First-principles data

gas-phase dissociative electron attachment e⁻ + ZrCpF → ZrCp⁻ + F / ωB97M-V//ωB97X-D3(BJ) (remark: not checked against measurements; spin-contaminated) / thermodynamic energy threshold E_thr at 0 K: 6.29 eV
the gas-phase dissociative electron attachment e⁻ + SiF(OMe)3 → SiF(OMe)2⁻ + OCH3 / PBE0-D3(BJ)//ωB97X-D3(BJ) (remark: not checked against measurements) / thermodynamic energy threshold E_thr at 0 K: 3.45 eV
FeBr + O⁻ channel of DEA to gaseous FeOBr / r2SCAN-D4//ωB97X-D3(BJ) (remark: not checked against measurements; a ground state's spin is unsure) / thermodynamic energy threshold E_thr at 0 K: 3.62 eV
formation of the YCl₂(OH₂)⁺/Cl⁻ ion pair in electron collisions with free YCl₃(OH₂) molecules / ωB97M-V//ωB97X-D3(BJ) (remark: not checked against measurements) / thermodynamic energy threshold E_thr at 0 K: 7.69 eV
formation of the PFCl⁺/Cl⁻ ion pair in electron collisions with free PFCl₂ molecules / CCSD(T)//ωB97X-D3(BJ) (remark: not checked against measurements) / thermodynamic energy threshold E_thr at 0 K: 8.59 eV
gas-phase ion-pair formation e⁻ + SiMe2(OtBu) → SiMe2⁻ + OtBu⁺ (rearranged) + e⁻ / r2SCAN-D4//ωB97X-D3(BJ) (remark: not checked against measurements) / thermodynamic energy threshold E_thr at 0 K: 9.19 eV
the gas-phase dissociative ionization e⁻ + Ni(NMe2)2 → Ni(NMe2)⁺ + NMe2 + 2 e⁻ / r2SCAN-D4//ωB97X-D3(BJ) (remark: not checked against measurements; a ground state's spin is unsure) / thermodynamic energy threshold E_thr at 0 K: 9.80 eV
gas-phase dissociative electron attachment e⁻ + GeMe3(CH2Ph) → GeMe2(CH2Ph) + CH3⁻ / r2SCAN-D4//ωB97X-D3(BJ) (remark: not checked against measurements) / thermodynamic energy threshold E_thr at 0 K: 3.26 eV
gas-phase reaction e + MoO₂I₂ → MoO₂I + I⁺ + 2e / ωB97M-V//ωB97X-D3(BJ) (remark: not checked against measurements; includes a large, rough spin-orbit shift) / thermodynamic energy threshold E_thr at 0 K: 12.98 eV
MnH(CO)₄⁻ + CO⁺ ion-pair channel of gas-phase MnH(CO)₅ under electron impact / r2SCAN-D4//ωB97X-D3(BJ) (remark: not checked against measurements) / thermodynamic energy threshold E_thr at 0 K: 13.36 eV
gas-phase dissociative electron attachment e⁻ + InMe2(OSiH3) → InMe2⁻ + SiH3O / PBE0-D3(BJ)//ωB97X-D3(BJ) (remark: not checked against measurements) / thermodynamic energy threshold E_thr at 0 K: 2.96 eV
gas-phase dissociative electron attachment e⁻ + AlPhCl → AlPh + Cl⁻ / r2SCAN-D4//ωB97X-D3(BJ) (remark: not checked against measurements) / thermodynamic energy threshold E_thr at 0 K: 0.37 eV